{"formula": "Cd3S5Se3Zn5", "sg": "Cm", "xc": "Stillinger-Weber (force field)", "bulk elastic modulus [GPa]": 72}
{"formula": "AlBIn2Sb4", "sg": "Cm", "xc": "PET-OMAD-S (machine-learned potential)", "bulk elastic modulus [GPa]": 51}
{"formula": "TaTiN2", "sg": "Amm2", "xc": "MACE-MPA-0 (machine-learned potential)", "bulk elastic modulus [GPa]": 327}
{"formula": "Al8S2Se3Te3", "sg": "Pm", "xc": "PET-MAD-S 1.6+D3(BJ) (machine-learned potential)", "bulk elastic modulus [GPa]": 27}
{"formula": "ReSSe", "sg": "R3m", "xc": "rev-vdW-DF2", "bulk elastic modulus [GPa]": 48}
{"formula": "FeLaNdO4", "sg": "I4mm", "xc": "SevenNet-0 (machine-learned potential)", "bulk elastic modulus [GPa]": 134}
{"formula": "Pb2Se4Sn", "sg": "Ama2", "xc": "MACE-MPA-0 (machine-learned potential)", "bulk elastic modulus [GPa]": 23}
{"formula": "Cr", "sg": "Im-3m", "xc": "LAK", "bulk elastic modulus [GPa]": 262, "observed": "bulk modulus 160.2 GPa"}
{"formula": "IrCu", "sg": "P4/mmm", "xc": "GGA-PBEsol", "bulk elastic modulus [GPa]": 260}
{"formula": "CsCdBr3", "sg": "Pm-3m", "case": "on the lattice of CsPbBr3", "xc": "LDA", "bulk elastic modulus [GPa]": 12}
{"formula": "MoNNb", "sg": "P3m1", "xc": "SevenNet-l3i5 (machine-learned potential)", "bulk elastic modulus [GPa]": 218}
{"formula": "NbTaTe5", "sg": "Pm", "xc": "PET-OMAD-S (machine-learned potential)", "bulk elastic modulus [GPa]": 53}